Compound & System & Theory & Substitution energy E_sub [eV] \\
\hline
fluorite-type nickel disilicide & Mg_Ni, 1 out of 16 & hybrid DFT (HSE06) & 4.2 \\